Simulation summary

Task: estimate the DFT-PBEsol result for FeCo2Pt in Pmm2.
Answer: near-Fermi-level density of states (DOS, window half-width ≈ 0.2 eV) 0.912 states/eV per atom, mean Fermi velocity ⟨vF⟩ 2.629 10⁵ m/s, spin polarization ratio near the Fermi energy -56.73 % and maximum local spin moment 2.698 μB

Q: What does DFT (LDA) give for rhombohedral CuBiO3 in R-3c, #167 (under 6 GPa) (remark: doubtful)?
A: The near-Fermi-level density of states (DOS, window half-width ≈ 0.2 eV) is 0.294 states/eV per atom.

Q: What does DFT-r2SCAN give for hcp Lu (-2.25% strain applied along the [0001] axis)?
A: The near-Fermi-level density of states (DOS, window half-width ≈ 0.2 eV) is 1.583 states/eV per atom, the mean Fermi velocity ⟨vF⟩ is 3.219 10⁵ m/s and the uniaxial stress σ (positive in tension) is -2.125 GPa.

Task: estimate the DFT-PBEsol result for GaAlO3 in Pm-3m.
Answer: near-Fermi-level density of states (DOS, window half-width ≈ 0.2 eV) 0.409 states/eV per atom, Hill shear modulus 71.96 GPa, VRH Young's modulus 191.0 GPa, single-crystal elastic constant C11 294.9 GPa, single-crystal elastic constant C12 128.7 GPa and single-crystal elastic constant C44 65.37 GPa

Task: estimate the DFT-PBEsol result for tetragonal ordered Cd0.5Zn0.5O in P4/nmm, #129.
Answer: near-Fermi-level density of states (DOS, window half-width ≈ 0.2 eV) 0.179 states/eV per atom

Task: estimate the DFT-r2SCAN result for tetragonal Ba2SbI in P4/mmm, #123 (biaxial ε∥ = +1.6%, (001) plane) (remark: doubtful).
Answer: near-Fermi-level density of states (DOS, window half-width ≈ 0.2 eV) 0.089 states/eV per atom

Task: estimate the DFT-PBE result for Mn2CoAu in P4/mmm (remark: not the ground state).
Answer: near-Fermi-level density of states (DOS, window half-width ≈ 0.2 eV) 0.471 states/eV per atom, mean Fermi velocity ⟨vF⟩ 4.950 10⁵ m/s, spin polarization ratio near the Fermi energy -20.09 % and maximum local spin moment 3.508 μB

Task: estimate the LDA (VWN) result for a two-dimensional (2D) nanosheet of HfTe2.
Answer: near-Fermi-level density of states (DOS, window half-width ≈ 0.2 eV) 0.259 states/eV per atom

Q: What does vdW-DF-C09 give for monoclinic AuTlCl4 in C2/m, #12 (remark: doubtful)?
A: The near-Fermi-level density of states (DOS, window half-width ≈ 0.2 eV) is 0.229 states/eV per atom.

Task: estimate the DFT (LDA) result for monoclinic Ru2RhCo in P2/m, #10.
Answer: near-Fermi-level density of states (DOS, window half-width ≈ 0.2 eV) 1.123 states/eV per atom and mean Fermi velocity ⟨vF⟩ 4.629 10⁵ m/s

Q: What does DFT-r2SCAN give for tetragonal CoPd3Ni2Si3 in I-4m2, #119 (under 3 GPa)?
A: The near-Fermi-level density of states (DOS, window half-width ≈ 0.2 eV) is 0.618 states/eV per atom.

Q: What does DFT-PBEsol give for trigonal ZrSi3C2Ge2 in P3m1, #156?
A: The near-Fermi-level density of states (DOS, window half-width ≈ 0.2 eV) is 0.335 states/eV per atom.

Task: estimate the SCAN result for monoclinic InGaSb2N4 in Pm, #6.
Answer: near-Fermi-level density of states (DOS, window half-width ≈ 0.2 eV) 0.062 states/eV per atom

Task: estimate the rVV10 result for B2 RuAl in Pm-3m, #221.
Answer: near-Fermi-level density of states (DOS, window half-width ≈ 0.2 eV) 0.838 states/eV per atom and mean Fermi velocity ⟨vF⟩ 5.304 10⁵ m/s

Q: What does DFT-PBEsol give for trigonal Mo4Al2CN in P-3m1, #164?
A: The near-Fermi-level density of states (DOS, window half-width ≈ 0.2 eV) is 0.790 states/eV per atom.

Q: What does AM05 give for tetragonal Co3Pt2Cu3 in P4mm, #99?
A: The near-Fermi-level density of states (DOS, window half-width ≈ 0.2 eV) is 0.876 states/eV per atom, the spin polarization ratio near the Fermi energy is -56.08 % and the maximum local spin moment is 1.832 μB.